Computed values

| Compound | Space group | Method | Result |
|---|---|---|---|
| CuCo₄Ti₃ | R3̄m, No. 166 | Meep, on r2SCAN | wire-grid extinction ratio at 365 nm 40.7 dB; wire-grid transmittance at 365 nm 65 % |
| copper disulfide | Pa3̄, No. 205 | time-dependent r2SCAN | main peak of electron energy loss by TDDFT 21.8 eV |